Simulation summary

HSE gives T2-MgAl2C2 a calculated band gap of 2.50 eV.

GGA-PBE predicts that In4 N3 Sb1 in P-43m (remark: doubtful: it includes the strain energy of another functional's geometry) has a mixing energy relative to InSb and InN in the F-43m structure of 316.2 meV atom⁻¹.

rSCAN gives B3 aluminium phosphide (at 2 gigapascals) an average electron effective mass of 0.32 m_0.

GGA-PBEsol gives RhZn in Pm-3m a bulk modulus B of 200 GPa.

GGA-PBEsol predicts that rock-salt sodium hydride has a maximum zone-centre phonon frequency ω_max of the modelled cell of 840.3 cm-1, a VRH Poisson's ratio of 0.170, a polycrystalline longitudinal elastic wave velocity v_l of 5.946 km/s, a transverse wave speed c_T in a polycrystalline solid of 3.750 km/s and a Debye temperature derived from elastic moduli of 512.9 K.

GGA-PBE predicts that Pd (palladium) (ε_biax = +2.25% in the (001) plane, all other strains zero) has a (ρλ)_ab of 4.211 10⁻¹⁶ Ω m² and a ρ_0 × λ (∥ c) of 4.304 10⁻¹⁶ Ω m².

GGA-PBEsol predicts that B2 WMo has a volume of 15.5 Å3/atom.

EAM (force field) gives PtCuAl3 in P3m1 a single-crystal elastic constant C44 of 21.78 GPa, a VRH Poisson's ratio of 0.431, a polycrystalline longitudinal elastic wave velocity v_l of 3.816 km/s, a transverse wave speed c_T in a polycrystalline solid of 1.325 km/s and a Debye temperature derived from elastic moduli of 178.8 K.